First-principles data

Task: estimate the rev-vdW-DF2 result for Sn2Si4C3Ge3 in No. 156.
Answer: formation energy per atom 0.39 eV per atom